DFT results

When Li2SiCl6 (space group No. 162) is calculated with r²SCAN+rVV10, the heat of formation is -1.56 eV per atom.